{"compound": "4-atom Ti cluster on a free-standing MoS2 monolayer with 1/16 of the top-layer S atoms removed", "system": "lowest-energy structure found, unreacted with the surface", "method": "DFT-PBEsol", "remark": "the same calculation in r2SCAN+rVV10 missed its lab check; rests on an intact structure that is metastable against reacting with the surface; the flat form isn't level", "excess energy per atom relative to the bulk metal [eV]": 1.01, "mean adsorption energy per atom relative to free atoms (positive = exothermic) [eV]": 4.82}
{"compound": "am-InGaZnO4", "system": "O atom (bonded to 1 In and 2 Ga; 3.07 Å from the defect) at an O vacancy (charge +2; the missing O was bonded to 3 In and 1 Ga; nearest metals In at 2.1 Å, Ga at 2.3 Å, In at 2.5 Å, In at 3.0 Å and Ga at 3.3 Å)", "method": "DFT-r2SCAN", "remark": "such values missed their lab check; a learned potential made the glass; includes a lasting rearrangement of the glass", "C_Q (e²qQ/h) of ¹⁷O [MHz]": 5.07, "η (EFG)": 0.79}